Calculated properties

According to GGA-PBEsol, Mo3TiN4 in P-3m1, #164 has a calculated band gap of 0.00 eV. According to HISS, HgNa2SiS4 in I-42m, #121 has a calculated band gap of 2.88 eV. At the LDA+U level, AgCuF6 in P312 (+2.4% shear strain between [11-20] and [1-100]) (remark: doubtful: a missing or small moment may come from starting with too little spin, or none) shows a calculated band gap of 0.00 eV. According to r²SCAN, TlSr2RbI6 in R3, #146 has a calculated band gap of 4.21 eV. At the HSEsol level, GaBP2 in P-4m2, #115 (-0.8% uniaxial strain parallel to [100]) shows a calculated band gap of 0.99 eV. According to WC, Cu7Ag in Fm-3m, #225 has a calculated band gap of 0.00 eV. At the DD-RSH-CAM level, Al3GaAs3Sb in Cm, #8 (-1.5% equibiaxial strain in (100)) shows a calculated band gap of 1.49 eV. According to r²SCAN+D3(BJ)-ATM+SOC, LuNaPoTe in R-3m, #166 (2:2 superlattice) has a calculated band gap of 0.73 eV.